clean Ru(0001) vs. SiOCH modelled as methylated a-SiO2 with 2.8 Si-CH3/nm² and 1.4 OH/nm², initial uptake of bis(ethylcyclopentadienyl)ruthenium after the inhibitor iodoethane (100 Pa; a full layer wherever it stays), precursor at 10 Pa; transition-state theory on r2SCAN+rVV10 (no better than guessing on published processes) (remark: this method missed its lab check on sticking probabilities; first steps on ideal surfaces, not a film's selectivity; one patch of a glass that a learned potential made; the slab may have a lower form; this approach missed its lab check on selectivity; uptake on Ru(0001) is rough; uptake on SiOCH may be too high); log10 of the uptake rate on Ru(0001) over that on SiOCH (250 °C): 12.1; log10 of the uptake rate on Ru(0001) over that on SiOCH (350 °C): 9.3